First-principles data

cubic AgCs₂F₆Rh (Fm3̄m, No. 225) | GGA-PBEsol | bulk modulus: 52 GPa
monoclinic Ag₈Au₂InSb (C2/m, No. 12) | MACE-MPA-0 (machine-learned potential) | bulk modulus: 79 GPa